Calculated properties

When ThCu2Zn3 (P6/mmm) is calculated with r²SCAN, the density is 9.39 g/cc, the decomposition energy ΔEd (compound minus competing phases) is -18 meV per atom, the cohesive energy is 3.33 eV atom⁻¹ and the DOS at EF is 0.44 per eV per atom.